First-principles data

MgVF6 [C2/m, #12] / r2SCAN+U shifted to the HSE06 gap / onset of direct absorption at 1 per μm 3.34 eV / computed onset above band gap 0.04 eV / onset of direct absorption at 10 per μm 6.20 eV / direct absorption at 589 nm 0.00 per μm / efficiency of an ideal solar cell 0.5 μm thick by direct absorption 1.0 %